Relaxed structures from a DFT study of an Al vacancy near the interface of Si3N4 on the polar faces of Al0.25Ga0.75N

They can include metastable forms and reference structures, such as a clean host or a free molecule. Learned potentials proposed many of the starting structures, and made any amorphous part.

A periodic cell (Al19Ga55H21N146Si50, charge +2, net moment 1 μB), relaxed in HSE06:
291
Lattice="11.4786 0 0 -0.4415 11.4701 0 -0.3003 -0.2072 23.7841" pbc="T T T"
H 7.248 10.344 0.014
N 10.174 1.219 0.486
N 0.018 6.641 0.539
N 9.155 4.422 0.69
N 6.963 1.997 0.838
N 3.799 2.729 0.844
N 6.058 5.04 0.762
N 2.096 8.913 0.839
N 10.541 9.699 0.816
N 4.281 11.087 0.77
N 0.718 3.54 0.854
N 8.277 7.39 0.903
N 5.212 8.047 0.908
N 1.602 0.44 1.015
N 3.065 5.797 1.008
N 7.443 10.435 1
Ga 8.725 2.502 1.193
Ga 10.117 7.876 1.311
Al 9.226 10.981 1.301
Ga 6.507 0.278 1.413
Ga 3.346 0.904 1.433
Al 0.372 1.707 1.377
Ga 5.647 3.211 1.388
Ga 10.934 4.903 1.396
Ga 7.797 5.598 1.399
Al 4.732 6.277 1.448
Ga 1.761 7.066 1.378
Al 0.812 10.198 1.423
Ga 2.533 4.09 1.484
Ga 6.956 8.645 1.522
Ga 3.873 9.339 1.484
N 9.203 10.953 3.227
N 0.328 1.8 3.324
N 8.752 2.518 3.269
N 10.072 7.862 3.267
N 0.838 10.085 3.336
N 6.499 0.209 3.367
N 3.473 0.968 3.39
N 5.612 3.334 3.361
N 10.902 4.874 3.352
N 7.78 5.57 3.356
N 4.795 6.339 3.377
N 1.712 7.126 3.361
N 6.923 8.625 3.438
N 3.878 9.332 3.413
N 2.495 4.057 3.469
Ga 9.136 4.301 3.804
Ga 1.667 0.456 3.89
Ga 10.072 1.241 3.926
Ga 6.944 2.016 3.889
Al 3.003 5.845 3.906
Ga 8.318 7.372 3.939
Ga 10.525 9.655 3.92
Ga 7.43 10.443 3.945
Ga 3.854 2.763 3.995
Ga 0.71 3.573 4.016
Al 6.04 5.064 3.953
Ga -0.057 6.658 4.043
Al 5.193 8.091 3.998
Al 2.121 8.861 3.993
Ga 4.318 11.146 4.024
N 6.069 5.039 5.845
N 1.693 0.464 5.883
N 10.082 1.243 5.891
N 6.94 1.951 5.878
N 3.85 2.761 5.945
N 2.983 5.846 5.854
N 0.013 6.751 5.905
N 8.334 7.361 5.886
N 5.191 8.135 5.885
N 2.198 8.886 5.896
N 10.513 9.697 5.875
N 7.408 10.46 5.908
N 4.358 11.142 5.982
N 0.671 3.593 6.139
Al 6.523 0.194 6.525
Ga 8.686 2.37 6.512
Ga 5.638 3.256 6.528
Ga 7.763 5.642 6.471
Ga 4.743 6.346 6.509
Al 1.702 7.125 6.453
Ga 10.141 7.873 6.488
Ga 6.966 8.655 6.489
Al 3.903 9.379 6.516
Ga 0.83 10.122 6.526
Ga 9.187 10.898 6.537
Ga 3.447 0.961 6.571
Ga 0.366 1.61 6.61
Ga 2.603 4.097 6.588
N 11.072 4.161 6.782
N 11.078 4.327 8.04
N 6.552 0.205 8.428
N 8.761 2.472 8.416
N 7.867 5.54 8.375
N 1.782 7.087 8.368
N 6.966 8.615 8.433
N 3.958 9.326 8.408
N 3.443 0.988 8.534
N 0.445 1.616 8.545
N 5.661 3.272 8.479
N 2.689 3.999 8.519
N 4.856 6.308 8.466
N 10.105 7.93 8.452
N 0.864 10.157 8.513
N 9.211 10.912 8.487
Ga 9.187 4.269 8.941
Al 6.12 5.016 9.046
Ga 8.332 7.366 9.007
Al 5.248 8.083 9.031
Ga 10.1 1.207 9.126
Ga 6.979 1.976 9.1
Al 3.955 2.729 9.128
Ga 3.066 5.812 9.122
Ga 0.061 6.888 9.056
Ga 2.214 8.877 9.117
Ga 7.433 10.398 9.094
Ga 4.336 11.124 9.077
Al 1.76 0.395 9.19
Ga 0.999 3.378 9.154
Ga 10.567 9.731 9.204
N 9.261 4.302 10.852
N 6.168 4.986 10.929
N 0.011 6.624 10.912
N 8.364 7.369 10.902
N 5.233 8.072 10.912
N 10.089 1.28 11.047
N 3.94 2.747 11.016
N 2.999 5.83 11.05
N 7.449 10.399 11.048
N 4.289 11.035 11.01
N 1.712 0.427 11.096
N 7.069 1.974 11.052
N 0.856 3.474 11.1
N 2.202 8.792 11.074
N 10.574 9.747 11.208
Ga 11.007 4.843 11.509
Ga 6.487 0.158 11.608
Al 8.818 2.573 11.555
Ga 7.901 5.608 11.558
Ga 4.825 6.261 11.57
Ga 10.102 7.899 11.611
Ga 6.999 8.583 11.569
Al 3.953 9.252 11.617
Ga 3.499 0.947 11.729
Al 0.377 1.678 11.652
Ga 5.704 3.219 11.655
Al 1.713 7.06 11.691
Ga 2.649 4.043 11.8
Ga 9.139 11.017 11.786
Ga 0.967 10.098 11.893
H 0.256 1.503 13.225
H 3.69 1.102 13.301
N 8.973 2.948 13.349
N 6.117 0.032 13.433
N 10.827 5.188 13.421
N 6.992 8.259 13.443
N 8.109 5.755 13.46
N 5.04 6.092 13.456
N 1.402 7.152 13.541
N 10.004 7.799 13.487
N 4.071 8.68 13.553
N 5.595 3.139 13.736
N 2.967 4.282 13.663
N 9.045 0 13.798
N 1.583 9.825 13.813
H 0.007 4.523 13.862
Si 9.181 4.56 13.915
H 6.561 3.399 13.963
Si 8.405 7.399 14.006
Si 5.502 7.606 14.049
H 4.277 9.609 13.953
Si -0.2 6.831 14.117
Si 4.567 4.65 14.229
H 0.475 2.647 14.316
Si 2.395 8.342 14.322
H 9.343 10.988 14.365
Si 5.641 1.358 14.476
Si 6.979 11.198 14.497
Si 8.87 1.735 14.552
N 0.57 3.403 15.001
N 7.297 1.399 15.147
Si 2.189 3.911 15.134
Si 0.911 10.606 15.111
N 1.544 0.807 15.374
N 10.685 10.655 15.52
N 9.225 4.315 15.576
N 10.126 1.844 15.746
N 3.386 2.75 15.707
N 8.468 7.845 15.706
N 4.681 0.485 15.772
N 5.696 7.66 15.754
N 6.603 10.184 15.789
N -0.384 6.779 15.86
Si 10.636 3.463 16.025
N 4.71 4.843 15.955
N 2.816 8.047 16.004
Si -0.08 0.809 16.133
Si 3.038 1.19 16.146
H 9.036 5.094 16.192
N 1.953 5.261 16.253
Si 7.044 8.592 16.294
Si 9.809 7.576 16.747
N 1.287 10.018 16.742
Si 4.38 7.936 16.751
Si 5.279 10.872 16.784
H 6.43 2.075 16.948
Si 4.54 3.353 16.854
Si 0.496 5.75 17.011
Si 3.443 5.404 17.063
Si -0.365 10.197 17.143
N 4.245 9.583 17.374
N 11.073 4.216 17.469
Si 2.513 9.166 17.45
N 5.695 2.372 17.593
H 6.81 6.05 17.697
N 2.591 1.368 17.786
N 10.297 8.914 17.779
N -0.143 0.314 17.852
N 9.402 6.427 17.94
N 6.84 0.128 18.037
N 4.056 6.713 17.956
N 7.081 8.774 18.007
N 3.496 4.015 18.064
H 2.034 0.631 18.188
N 0.602 6.752 18.439
H 8.741 2.15 18.526
Si 7.93 5.996 18.652
Si 7.366 10.367 18.733
Si 2.673 2.739 18.8
Si 10.061 3.895 18.909
Si 5.899 1.287 19.021
N 9.652 2.214 18.968
N 8.355 4.435 19.209
Si 10.566 6.517 19.228
N 2.108 8.853 19.184
Si 10.363 0.688 19.266
N 8.976 10.677 19.346
Si 10.105 9.301 19.48
Si 6.496 8.131 19.569
Si 4.269 6.288 19.68
N 4.977 -0.058 19.82
N 1.305 3.04 19.836
Si 1.599 7.274 19.788
N 10.932 4.984 19.936
N 3.818 2.298 19.978
N 5.418 4.913 20.043
N 2.559 5.871 20.132
N 7.492 6.867 20.101
N 4.89 7.935 20.125
N 6.396 2.49 20.241
N 9.891 7.78 20.166
N 6.636 9.76 20.172
Si 7.098 4.064 20.299
N 2.131 0.33 20.363
N -0.031 9.897 20.43
Si 1.713 10.073 20.421
Si 1.126 4.668 20.473
Si 4.89 3.371 20.62
Si 3.765 0.739 20.658
Si 4.779 9.747 20.654
Si 1.121 1.609 20.909
N 10.981 0.947 20.997
H -0.392 10.704 20.95
Si 8.685 7.383 21.315
H 0.141 8.23 21.348
N 0.688 7.371 21.402
N 3.134 9.898 21.52
Si 7.256 10.094 21.769
N 8.369 0.282 22.013
N 7.331 4.336 22.044
H 7.55 0.851 22.247
N 0.765 4.835 22.192
N 9.535 6.037 22.215
N 8.194 8.745 22.183
N 4.05 0.952 22.341
N 4.488 3.65 22.275
N 5.525 10.158 22.261
Si 9.801 1.266 22.356
N 1.643 2.299 22.412
N 10.089 3.044 22.393
H 5.441 6.158 22.397
Si -0.179 6.245 22.486
Si 8.943 4.419 22.685
Si 5.738 4.765 22.781
Si 4.039 10.836 22.799
Si 3.397 2.423 22.899
Si 0.349 3.359 22.902
H 1.862 8.693 23.603
H 10.198 9.476 23.577
H 7.925 7.359 23.677
H 4.939 7.889 23.672

A periodic cell (Al19Ga55H21N146Si50, charge +2, net moment 1 μB), relaxed in HSE06:
291
Lattice="11.4786 0 0 -0.4415 11.4701 0 -0.3003 -0.2072 23.7841" pbc="T T T"
H 7.296 10.314 0.023
N 10.175 1.204 0.497
N 0.009 6.614 0.564
N 9.14 4.4 0.681
N 6.958 1.976 0.825
N 3.794 2.719 0.841
N 6.06 5.028 0.764
N 4.273 11.07 0.771
N 0.715 3.531 0.858
N 8.295 7.365 0.943
N 5.22 8.041 0.915
N 2.087 8.891 0.877
N 10.54 9.667 0.859
N 1.595 0.425 1.025
N 7.454 10.417 1.014
N 3.061 5.803 1.052
Ga 8.715 2.49 1.223
Al 9.233 10.968 1.321
Ga 6.507 0.259 1.406
Ga 3.341 0.892 1.432
Al 0.369 1.698 1.378
Ga 5.65 3.194 1.38
Ga 10.894 4.861 1.405
Ga 7.804 5.562 1.433
Ga 1.74 7.047 1.4
Ga 10.129 7.841 1.356
Al 0.809 10.188 1.448
Ga 2.535 4.08 1.477
Al 4.745 6.27 1.452
Ga 6.967 8.627 1.534
Ga 3.874 9.325 1.493
N 0.332 1.804 3.333
N 8.745 2.497 3.26
N 5.613 3.317 3.349
N 9.22 10.927 3.251
N 6.496 0.179 3.363
N 3.468 0.951 3.39
N 10.852 4.818 3.358
N 7.784 5.535 3.367
N 4.808 6.334 3.377
N 1.675 7.094 3.436
N 10.104 7.804 3.35
N 3.867 9.307 3.427
N 0.838 10.08 3.362
N 2.51 4.055 3.457
N 6.939 8.603 3.451
Ga 1.66 0.464 3.91
Ga 10.066 1.24 3.929
Ga 6.941 1.991 3.887
Al 3.033 5.834 3.904
Ga 10.532 9.629 3.94
Ga 3.863 2.748 3.98
Ga 0.725 3.587 3.979
Ga 9.086 4.245 4.029
Al 6.046 5.046 3.955
Ga -0.066 6.525 4.016
Ga 8.308 7.324 3.958
Al 5.203 8.079 4.005
Al 2.111 8.851 4.009
Ga 7.435 10.426 3.954
Ga 4.316 11.133 4.027
N 6.083 5.022 5.84
N 3.048 5.862 5.847
N 1.644 0.526 5.902
N 10.075 1.267 5.887
N 6.937 1.934 5.869
N 3.851 2.754 5.926
N 8.353 7.287 5.899
N 5.203 8.138 5.888
N 2.142 8.85 5.914
N 10.538 9.592 5.898
N 7.428 10.441 5.911
N 4.342 11.131 5.982
N 0.659 3.864 6.09
N 0.047 6.258 6.103
Ga 8.693 2.532 6.424
Ga 7.876 5.462 6.411
Al 6.534 0.193 6.52
Ga 5.646 3.243 6.514
Ga 4.818 6.338 6.516
Al 1.823 7.092 6.53
Ga 6.986 8.628 6.495
Al 3.899 9.37 6.525
Ga 9.203 10.908 6.538
Ga 3.434 0.967 6.57
Ga 0.319 1.77 6.603
Ga 2.655 4.117 6.555
Ga 10.072 7.829 6.574
Ga 0.82 10.164 6.559
N -0.04 4.942 6.698
N 11.166 4.863 8.086
N 6.563 0.219 8.42
N 8.791 2.523 8.367
N 7.874 5.541 8.353
N 1.796 7.117 8.392
N 6.978 8.624 8.432
N 3.953 9.339 8.409
N 3.441 1.01 8.524
N 0.434 1.724 8.527
N 5.657 3.284 8.466
N 2.676 4.03 8.484
N 4.874 6.323 8.468
N 10.132 7.913 8.476
N 0.864 10.202 8.519
N 9.233 10.923 8.479
Ga 9.212 4.305 8.927
Al 6.141 5.026 9.031
Ga 0.032 6.675 8.999
Ga 8.331 7.354 9.001
Al 5.253 8.1 9.032
Ga 10.095 1.242 9.093
Ga 7.001 2.002 9.069
Al 3.944 2.753 9.114
Ga 0.943 3.5 9.108
Ga 3.084 5.835 9.121
Ga 2.195 8.892 9.127
Ga 7.446 10.411 9.084
Ga 4.337 11.143 9.068
Al 1.745 0.455 9.175
Ga 10.58 9.717 9.205
N 9.274 4.32 10.841
N 6.175 5 10.918
N 0.017 6.633 10.902
N 8.369 7.381 10.896
N 5.237 8.091 10.91
N 10.091 1.297 11.021
N 7.076 1.992 11.028
N 3.938 2.771 11.001
N 3.007 5.85 11.044
N 7.454 10.413 11.036
N 4.291 11.055 10.999
N 1.706 0.458 11.079
N 0.852 3.514 11.069
N 2.203 8.817 11.076
N 10.578 9.758 11.203
Al 8.824 2.59 11.539
Ga 11.011 4.872 11.521
Ga 6.492 0.176 11.591
Al 0.376 1.717 11.621
Ga 5.707 3.233 11.636
Ga 7.907 5.62 11.551
Ga 4.833 6.275 11.564
Ga 10.12 7.9 11.593
Ga 7.007 8.597 11.562
Al 3.955 9.272 11.613
Ga 3.497 0.969 11.713
Al 1.703 7.078 11.675
Ga 2.646 4.066 11.787
Ga 9.146 11.033 11.766
Ga 0.966 10.122 11.884
H 0.26 1.555 13.196
H 3.69 1.118 13.286
N 8.972 2.958 13.339
N 6.119 0.041 13.418
N 10.825 5.197 13.43
N 6.994 8.269 13.438
N 8.11 5.765 13.455
N 5.041 6.099 13.451
N 1.402 7.163 13.534
N 10.006 7.807 13.477
N 4.071 8.69 13.549
N 5.592 3.146 13.724
N 2.962 4.289 13.656
N 9.045 0.011 13.786
N 1.583 9.837 13.809
H 0.005 4.531 13.87
Si 9.179 4.568 13.913
H 6.558 3.407 13.95
Si 8.409 7.409 13.997
Si 5.502 7.615 14.043
H 4.277 9.617 13.953
Si -0.2 6.842 14.113
Si 4.564 4.656 14.221
H 0.469 2.658 14.311
Si 2.394 8.351 14.314
H 9.342 10.997 14.351
Si 5.639 1.364 14.463
Si 8.867 1.743 14.542
Si 6.979 11.205 14.486
N 0.567 3.408 15.002
N 7.295 1.405 15.138
Si 2.186 3.917 15.128
Si 0.907 10.61 15.109
N 1.538 0.812 15.371
N 10.681 10.658 15.519
N 9.218 4.318 15.574
N 10.121 1.848 15.741
N 3.382 2.754 15.701
N 5.694 7.665 15.749
N 8.468 7.852 15.701
N 4.678 0.489 15.762
N 6.602 10.19 15.78
N 4.706 4.846 15.949
N -0.384 6.787 15.859
Si 10.631 3.467 16.023
N 2.814 8.053 15.998
Si -0.087 0.813 16.13
Si 3.034 1.193 16.139
H 9.026 5.096 16.189
N 1.949 5.264 16.252
Si 7.043 8.598 16.287
Si 9.806 7.58 16.745
Si 4.377 7.94 16.745
N 1.283 10.023 16.742
Si 4.537 3.355 16.848
Si 5.277 10.876 16.774
H 6.424 2.074 16.943
Si 0.492 5.754 17.009
Si 3.44 5.406 17.059
Si -0.369 10.201 17.142
Si 2.51 9.169 17.445
N 4.243 9.587 17.37
N 11.066 4.22 17.468
N 5.69 2.371 17.588
H 6.804 6.056 17.697
N 2.592 1.369 17.782
N 10.295 8.917 17.781
N -0.149 0.318 17.85
N 9.398 6.432 17.939
N 6.838 0.129 18.034
N 4.052 6.715 17.952
N 7.078 8.776 18.003
N 3.494 4.016 18.062
H 2.036 0.63 18.183
N 0.597 6.752 18.442
H 8.736 2.151 18.529
Si 7.926 6 18.65
Si 7.362 10.368 18.731
Si 2.67 2.74 18.797
Si 10.056 3.897 18.907
Si 5.897 1.286 19.015
N 9.647 2.215 18.972
N 8.35 4.437 19.205
Si 10.56 6.518 19.227
N 2.105 8.853 19.182
Si 10.358 0.688 19.265
N 8.972 10.677 19.349
Si 10.101 9.301 19.481
Si 6.493 8.131 19.565
Si 4.264 6.29 19.675
N 4.974 -0.058 19.819
N 1.3 3.039 19.835
Si 1.595 7.274 19.788
N 10.925 4.985 19.939
N 3.807 2.3 19.983
N 5.412 4.914 20.043
N 2.554 5.871 20.133
N 7.489 6.868 20.1
N 4.887 7.935 20.122
N 6.388 2.491 20.235
N 9.887 7.779 20.171
N 6.634 9.759 20.172
Si 7.092 4.064 20.292
N 2.128 0.328 20.361
N -0.034 9.893 20.433
Si 1.709 10.07 20.419
Si 1.121 4.667 20.474
Si 4.884 3.372 20.618
Si 3.761 0.738 20.656
Si 4.775 9.745 20.651
Si 1.117 1.606 20.907
N 10.977 0.943 20.998
H -0.394 10.7 20.953
Si 8.678 7.381 21.319
N 0.682 7.367 21.414
H 0.134 8.225 21.357
N 3.129 9.892 21.518
Si 7.25 10.089 21.77
N 8.365 0.275 22.025
N 7.328 4.331 22.038
N 0.762 4.83 22.197
N 9.529 6.033 22.225
N 8.187 8.741 22.193
H 7.551 0.838 22.289
N 4.045 0.944 22.342
N 4.486 3.646 22.276
N 5.52 10.152 22.261
Si 9.8 1.255 22.363
N 1.639 2.293 22.413
N 10.088 3.035 22.397
H 5.439 6.152 22.403
Si -0.186 6.237 22.491
Si 8.936 4.408 22.684
Si 5.74 4.758 22.782
Si 4.033 10.826 22.796
Si 3.394 2.416 22.895
Si 0.344 3.351 22.903
H 1.841 8.662 23.639
H 10.191 9.428 23.62
H 7.963 7.327 23.715
H 4.951 7.89 23.68

A periodic cell (Al19Ga55H21N146Si50, charge +1), relaxed in HSE06:
291
Lattice="11.4786 0 0 -0.4415 11.4701 0 -0.3003 -0.2072 23.7841" pbc="T T T"
H 7.259 10.33 0.015
N 10.171 1.219 0.491
N 0.009 6.63 0.551
N 9.147 4.419 0.69
N 6.96 1.993 0.822
N 3.792 2.728 0.847
N 6.058 5.034 0.768
N 2.09 8.909 0.846
N 10.536 9.695 0.822
N 4.276 11.083 0.769
N 0.708 3.543 0.866
N 8.275 7.376 0.912
N 5.209 8.043 0.91
N 1.596 0.438 1.013
N 3.062 5.795 0.998
N 7.443 10.428 1.002
Ga 8.714 2.514 1.242
Ga 10.111 7.87 1.325
Al 9.224 10.982 1.311
Ga 6.509 0.278 1.415
Ga 3.339 0.901 1.44
Al 0.368 1.707 1.389
Ga 5.648 3.203 1.396
Ga 10.901 4.884 1.447
Ga 7.802 5.579 1.44
Ga 1.755 7.058 1.387
Al 0.807 10.197 1.431
Ga 2.526 4.093 1.494
Al 4.729 6.271 1.454
Ga 6.958 8.636 1.529
Ga 3.87 9.334 1.489
N 9.202 10.957 3.232
N 0.328 1.804 3.331
N 8.746 2.528 3.268
N 10.068 7.861 3.275
N 0.835 10.086 3.341
N 6.496 0.203 3.364
N 3.468 0.964 3.393
N 5.606 3.329 3.359
N 10.864 4.863 3.397
N 7.773 5.558 3.366
N 4.787 6.338 3.378
N 1.708 7.122 3.367
N 6.923 8.62 3.441
N 3.875 9.33 3.415
N 2.49 4.059 3.473
Ga 1.66 0.459 3.902
Ga 10.06 1.256 3.933
Ga 6.946 2.012 3.901
Al 3.002 5.845 3.92
Ga 10.518 9.656 3.928
Ga 3.853 2.762 3.997
Ga 0.699 3.584 4.034
Ga 9.095 4.286 4.048
Al 6.038 5.063 3.963
Ga 8.312 7.352 3.952
Al 5.192 8.087 4.001
Al 2.117 8.859 3.997
Ga 7.429 10.439 3.95
Ga 4.319 11.145 4.029
Ga -0.067 6.645 4.051
N 6.067 5.037 5.849
N 1.687 0.473 5.891
N 10.067 1.288 5.894
N 6.942 1.946 5.879
N 3.851 2.757 5.944
N 2.991 5.851 5.862
N 0.023 6.774 5.911
N 8.338 7.321 5.893
N 5.194 8.135 5.885
N 2.201 8.894 5.899
N 10.504 9.712 5.88
N 7.41 10.449 5.909
N 4.363 11.143 5.985
N 0.694 3.615 6.167
Ga 8.7 2.573 6.421
Ga 7.886 5.483 6.39
Al 6.54 0.204 6.519
Ga 5.646 3.254 6.512
Ga 4.773 6.337 6.505
Al 1.714 7.132 6.456
Ga 10.127 7.879 6.482
Ga 6.984 8.624 6.48
Al 3.911 9.38 6.515
Ga 0.824 10.128 6.524
Ga 9.178 10.942 6.527
Ga 3.449 0.961 6.569
Ga 0.355 1.631 6.609
Ga 2.623 4.099 6.593
N 11.136 4.258 6.805
N 11.133 4.385 8.079
N 6.56 0.207 8.426
N 8.779 2.499 8.381
N 7.882 5.53 8.35
N 1.786 7.084 8.371
N 10.108 7.928 8.45
N 6.971 8.614 8.43
N 3.96 9.326 8.41
N 3.448 0.988 8.535
N 0.451 1.619 8.548
N 5.669 3.271 8.473
N 2.706 3.999 8.524
N 4.864 6.31 8.468
N 0.867 10.158 8.513
N 9.215 10.919 8.482
Ga 9.2 4.28 8.942
Al 6.143 5.019 9.018
Ga 0.052 6.849 9.028
Ga 8.329 7.346 8.976
Al 5.254 8.083 9.022
Ga 10.093 1.226 9.097
Ga 7.008 1.986 9.066
Al 3.969 2.729 9.122
Ga 3.078 5.813 9.116
Ga 2.212 8.873 9.109
Ga 7.44 10.395 9.078
Ga 4.345 11.127 9.068
Al 1.762 0.396 9.184
Ga 1.01 3.379 9.153
Ga 10.567 9.727 9.186
N 9.27 4.304 10.858
N 6.177 4.988 10.915
N 0.015 6.62 10.901
N 8.368 7.367 10.886
N 5.237 8.073 10.908
N 10.093 1.283 11.032
N 7.079 1.975 11.036
N 3.948 2.747 11.014
N 3.005 5.831 11.048
N 7.453 10.398 11.04
N 4.295 11.036 11.005
N 1.718 0.429 11.096
N 0.865 3.473 11.105
N 2.205 8.794 11.072
N 10.578 9.746 11.2
Al 8.824 2.574 11.545
Ga 11.016 4.843 11.504
Ga 7.908 5.609 11.546
Ga 6.495 0.162 11.592
Al 0.379 1.679 11.641
Ga 5.716 3.221 11.633
Ga 4.834 6.26 11.556
Ga 10.105 7.896 11.591
Ga 7.006 8.582 11.554
Al 3.957 9.253 11.605
Ga 3.507 0.948 11.721
Al 1.714 7.06 11.679
Ga 2.656 4.044 11.793
Ga 9.144 11.02 11.761
Ga 0.967 10.099 11.881
H 0.25 1.504 13.216
H 3.711 1.107 13.298
N 8.975 2.948 13.345
N 6.119 0.033 13.422
N 10.829 5.19 13.419
N 5.044 6.091 13.45
N 6.994 8.261 13.436
N 8.111 5.757 13.454
N 1.402 7.154 13.534
N 10.004 7.8 13.476
N 4.071 8.68 13.548
N 5.595 3.141 13.73
N 2.967 4.283 13.66
N 9.043 0.004 13.793
N 1.581 9.826 13.812
H 0.009 4.526 13.859
Si 9.183 4.561 13.907
H 4.277 9.609 13.945
H 6.561 3.399 13.957
Si 8.407 7.4 13.996
Si 5.503 7.607 14.04
Si -0.201 6.834 14.109
Si 4.568 4.65 14.222
H 0.473 2.647 14.31
Si 2.394 8.343 14.315
H 9.341 10.989 14.354
Si 5.635 1.358 14.461
Si 8.867 1.735 14.546
Si 6.978 11.201 14.489
N 0.57 3.4 14.998
N 7.293 1.401 15.14
Si 2.188 3.913 15.128
Si 0.909 10.604 15.111
N 1.541 0.806 15.375
N 10.683 10.655 15.522
N 9.225 4.317 15.57
N 10.123 1.844 15.745
N 3.382 2.75 15.704
N 5.694 7.662 15.748
N 8.468 7.848 15.7
N 4.678 0.485 15.766
N 6.602 10.187 15.784
N -0.385 6.783 15.856
Si 10.634 3.463 16.02
N 4.706 4.844 15.95
N 2.814 8.048 15.999
Si -0.084 0.81 16.133
Si 3.036 1.19 16.143
H 9.036 5.098 16.183
N 1.949 5.262 16.25
Si 7.042 8.594 16.288
Si 9.807 7.578 16.744
Si 4.378 7.937 16.745
N 1.284 10.018 16.744
Si 4.536 3.354 16.849
Si 5.277 10.874 16.778
H 6.423 2.072 16.942
Si 0.493 5.753 17.008
Si 3.44 5.405 17.059
Si -0.367 10.2 17.145
Si 2.511 9.165 17.449
N 4.243 9.584 17.369
N 11.069 4.218 17.465
N 5.689 2.372 17.587
H 6.809 6.053 17.692
N 2.589 1.37 17.785
N 10.293 8.916 17.779
N -0.146 0.316 17.853
N 9.4 6.429 17.937
N 6.835 0.131 18.035
N 4.053 6.714 17.952
N 7.078 8.777 18.003
N 3.491 4.016 18.06
H 2.032 0.632 18.187
N 0.599 6.754 18.438
H 8.731 2.151 18.543
Si 7.927 5.998 18.649
Si 7.361 10.37 18.731
Si 2.67 2.741 18.8
Si 10.058 3.897 18.906
Si 5.892 1.291 19.019
N 9.651 2.216 18.968
N 8.351 4.437 19.206
Si 10.564 6.518 19.227
N 2.104 8.854 19.184
Si 10.36 0.69 19.272
N 8.971 10.679 19.346
Si 10.1 9.302 19.481
Si 6.494 8.134 19.568
Si 4.266 6.289 19.678
N 4.97 -0.056 19.817
N 1.304 3.041 19.838
Si 1.594 7.275 19.792
N 10.929 4.985 19.933
N 3.819 2.299 19.973
N 5.413 4.914 20.037
N 2.555 5.873 20.131
N 7.49 6.868 20.096
N 4.887 7.937 20.121
N 6.393 2.494 20.236
N 9.887 7.78 20.165
N 6.631 9.763 20.169
Si 7.096 4.067 20.301
N 2.126 0.333 20.364
N -0.035 9.899 20.428
Si 1.709 10.075 20.421
Si 1.12 4.668 20.48
Si 4.887 3.374 20.622
Si 3.76 0.742 20.659
Si 4.775 9.751 20.653
Si 1.114 1.612 20.916
H -0.396 10.706 20.95
N 10.976 0.947 21.002
Si 8.682 7.382 21.317
N 0.681 7.368 21.406
H 0.134 8.226 21.352
N 3.129 9.901 21.517
Si 7.252 10.098 21.768
N 8.365 0.282 22.023
N 7.328 4.337 22.043
N 0.758 4.835 22.195
N 9.53 6.037 22.216
N 8.189 8.748 22.174
H 7.553 0.836 22.313
N 4.044 0.953 22.34
N 4.485 3.65 22.275
N 5.519 10.162 22.256
Si 9.797 1.266 22.379
N 1.638 2.304 22.416
N 10.087 3.044 22.395
H 5.44 6.151 22.399
Si -0.185 6.243 22.503
Si 8.938 4.417 22.697
Si 5.739 4.76 22.794
Si 4.035 10.838 22.802
Si 3.393 2.425 22.906
Si 0.341 3.362 22.916
H 1.854 8.688 23.61
H 10.193 9.473 23.584
H 7.922 7.324 23.685
H 4.938 7.883 23.675
